When the reaction Rh(cyclo[CH2CHCHCHCHCH])* → Rh* + cyclo[CH2CHCHCHCHCH]* on Rh(100) is calculated with optB88-vdW//rev-vdW-DF2 (remark: the same calculation in rev-vdW-DF2 missed its lab check; a bond is so stretched that an adsorbate may be little more than its pieces), the activation barrier from the adsorbed reactant is 0.25 eV.
We ran rev-vdW-DF2 on Si$_3$H$_8$* splitting into SiH$_3$SiH$_2$* and SiH$_3$* on the (112) facet of tetragonal MoSi$_2$, Si-terminated, with 6.5 Br per nm² preadsorbed (A = 1.24 nm²) (remark: this method missed its lab check on clean surfaces' barriers; the surface itself rearranges; the layer has a lower arrangement that the search missed; the barrier may be too high, as the path starts above the reactants' lowest state; the layer rearranges into a higher form than its reference, and a lower one may exist) and found that its activation barrier from the adsorbed reactant is 1.79 eV.
We ran optB88-vdW//rev-vdW-DF2 on the elementary step BH$_3$* → BH$_2$* + H* on N(CH$_3$)$_2$-covered Mo(110) with 2.7 preadsorbed N(CH$_3$)$_2$ per nm² (A = 1.12 nm²) (remark: the same calculation in rev-vdW-DF2 missed its lab check on clean surfaces' barriers) and found that its activation barrier from the adsorbed reactant is 0.32 eV, its reverse activation barrier from the separately adsorbed products is 0.55 eV and its energy of the transition state less that on the clean surface, both relative to the gas is -0.16 eV.
We ran rev-vdW-DF2 on the elementary step IrF$_6$* → IrF$_5$* + F* on CH$_3$-covered Ir(211) with 6.4 preadsorbed CH$_3$ per nm² (A = 1.09 nm²) (remark: this method missed its lab check on clean surfaces' barriers) and found that its activation barrier from the adsorbed reactant is 0.30 eV and its energy of the transition state relative to the gas-phase reactant is -2.13 eV.